First-principles data

| formula | symmetry | system | method | remark | surface energy σ [J m⁻²] |
|---|---|---|---|---|---|
| CaScCu2Ge2 | P-3m1 | (11-20) surface, 8.4 Å film | HSE03 | doubtful: it includes the strain energy of another functional's geometry | 1.28 |
| Rh2YB2C(100) surface | I4/mmm | film 7.5 angstroms in thickness | r2SCAN | - | 2.02 |
| AgSbSe3(100) surface | C2/m | film 6.8 angstroms in thickness | HSE12s | doubtful: it includes the strain energy of another functional's geometry | 0.17 |
| Ir-Cu-Al compound Ir4CuAl5 | P4/mmm | (110) facet, film 8.4 angstroms in thickness | HSE06 | doubtful: it includes the strain energy of another functional's geometry | 1.99 |
| Ag-Cu compound Ag9Cu | P4/mmm | (110) facet, film 6.1 angstroms in thickness | HSE06 | doubtful: it includes the strain energy of another functional's geometry | 0.87 |
| Ir-Pt compound Ir3Pt | P4/mmm | (110) facet, film 7.7 angstroms in thickness | SG4 | doubtful: it includes the strain energy of another functional's geometry | 3.13 |
| magnesium bismuth oxide MgBi2O6 | P4_2/mnm | (001) facet, film 14.7 angstroms in thickness | LAK | doubtful: it includes the strain energy of another functional's geometry | 1.66 |
| orthorhombic VCaO3(100) surface | - | film 5.3 angstroms in thickness | PBEsol | - | 1.05 |
| V-W-Ru compound V3WRu2 | Cmmm | (010) facet, film 6.4 angstroms in thickness | HSE06 | doubtful: it includes the strain energy of another functional's geometry | 3.39 |
| indium bismuthide(11-20) surface | P-6m2 | film 15.4 angstroms in thickness | r2SCAN | - | 0.07 |
| strontium gold phosphide SrAuP | P2_13 | (110) facet, film 9.3 angstroms in thickness | PET-OMAD-S (machine-learned potential) | - | 0.57 |
| hafnium niobium silicide HfNb2Si2 | P4/mbm | (101) facet, film 10.8 angstroms in thickness | PET-OMAD-S (machine-learned potential) | - | 2.60 |